Task: estimate the N12-SX result for a (110) slab of Cu2 Mg1 S2 Se2 Si1 in Fmm2, orthorhombic (thickness t = 13.8 Å).
Answer: conduction band minimum below the vacuum level 3.88 eV

Task: estimate the r²SCAN result for a (010) slab of Cu2 Hg1 Se1 Si1 Te3 in Cm, monoclinic (thickness t = 12.8 Å) (remark: doubtful: the cells may differ in a second way, such as a distortion that only some of them made, so their differences needn't come from the stated change).
Answer: conduction band minimum below the vacuum level 4.74 eV

Task: estimate the r2SCAN+D3(BJ)-ATM result for a two-dimensional (2D) nanosheet of S2 Se4 Zr3.
Answer: conduction band minimum below the vacuum level 5.16 eV

Q: What does r²SCAN give for a (010) slab of Cu1 P1 S1 in Pnma, orthorhombic (thickness t = 3.5 Å)?
A: The conduction band minimum below the vacuum level is 4.01 eV.

Task: estimate the LDA result for a (10-10) slab of Mg1 Pb3 S2 Se2 in R-3m, rhombohedral (thickness t = 4.7 Å).
Answer: conduction band minimum below the vacuum level 3.58 eV

Task: estimate the HISS result for a (010) slab of monoclinic Ba₂BiSbO₆ (thickness t = 12.0 Å).
Answer: conduction band minimum below the vacuum level 2.87 eV

Q: What does GGA-PBEsol give for a (11-20) slab of As1 Hg1 P1 in R3m, rhombohedral (thickness t = 7.0 Å)?
A: The conduction band minimum below the vacuum level is 4.66 eV.

Task: estimate the HISS result for a two-dimensional (2D) nanosheet of Bi2 S2 Se1.
Answer: conduction band minimum below the vacuum level 5.28 eV